Calculated properties

- triclinic K3RbSnGeAs4 (space group P1, no. 1): r2SCAN average volume per atom 33 Å^3/atom
- rhombohedral Cd2SSe (space group R3m, no. 160), +3% biaxial strain in the (0001) plane: r2SCAN average volume per atom 28 Å^3/atom
- tetragonal intermetallic Nb2Fe (space group I4/mcm, no. 140): HISS calculated band gap 0.0 eV
- tetragonal intermetallic CuAuSn (space group I4/mmm, no. 139), +0.5% biaxial strain in the (001) plane: r2SCAN (remark: without LO-TO splitting) maximum zone-center phonon frequency (no LO-TO splitting) 173 cm⁻¹